r²SCAN+rVV10 gives the band of the bend of OH bonded to Si (one mode per cell) at the reacting site before the step Hf-O-H* + InMe3 → Hf-O-InMe2* + CH4 (earlier: HfCl4 binds at O-H and loses Cl as HCl, then H2O replaces the grafted group's Cl with OH, releasing HCl (three times)) on α-cristobalite SiO2(101) with a single-silanol density of 4.9 nm⁻² (cell area 1.6 nm²) (remark: not checked against measurements) an infrared intensity (per cell, field normal to the surface) of 34 km/mol.

r²SCAN+rVV10 gives the band of the symmetric Si-O stretch of O bonded to Ga and Si (mixed with the Ga-O stretch of O bonded to Ga and Si; one mode per cell) at the reacting site after the step O-H* + O-Si(SiCl3)Cl2* → (O)2Si(SiCl3)Cl* + HCl (earlier: Si2Cl6 binds at O-H and loses Cl as HCl; SiCl3 = trichlorosilyl) on amorphous InGaZnO4 surface model (OH coverage = 6.9 nm⁻²) (cell area 1.2 nm²) (remark: not checked against measurements; one small patch, and a learned potential made the glass; the product may have lower forms) an infrared intensity (per cell, field normal to the surface) of 52 km/mol.

rev-vdW-DF2 predicts that the band of the C-C stretch of CH3 bonded to C (mixed with the N-C stretch of CH2 bonded to C and N; the lower in wavenumber of 2 such; one mode per cell) at the reacting site after the step O-H* + Hf(NEtMe)4 → O-Hf(NEtMe)3* + HNEtMe on Si(100)-(2×1) with coadsorbed OH and H (one pair per dimer, all OH along one edge of the dimer row) (cell area 1.2 nm²) (remark: not checked against measurements; the product may have lower forms) has an infrared intensity (per cell, field normal to the surface) of 11 km/mol.

GGA-PBEsol predicts that the band of the scissor of NH2 bonded to two Si (one mode per cell) at the reacting site before the step N-MoF5* + NH3 → N-MoF4(NH2)* + HF (earlier: MoF6 binds at N-H and loses F as HF; one surface proton had also moved) on NH2/NH-terminated β-Si3N4(0001) (6.0 NH2 nm⁻², 6.0 NH nm⁻²) (cell area 1.5 nm²) (remark: not checked against measurements) has an infrared intensity (per cell, field normal to the surface) of 10 km/mol.

r²SCAN+rVV10 gives the band of the Hf-O stretch of OH bonded to Hf (mixed with the torsion of OH bonded to Hf; one mode per cell) at the reacting site before the step O-H* + InMe3 → O-InMe2* + CH4 on hydroxylated m-HfO2(-111) surface (OH coverage: 2.3 nm⁻² terminal, 2.3 nm⁻² bridging) (cell area 1.3 nm²) (remark: not checked against measurements) an infrared intensity (per cell, field normal to the surface) of 2.7 km/mol.

r²SCAN+rVV10 predicts that the band of the symmetric Ru-C stretch of CH3 bonded to three Ru (one mode per cell) at the reacting site after the step NMe2* → NMe* + CH3* (earlier: NMe2 is adsorbed alone) on clean Ru(0001) surface (cell area 1.0 nm²) (remark: not checked against measurements; the product may have lower forms) has an infrared intensity (per cell, field normal to the surface) of 0.3 km/mol.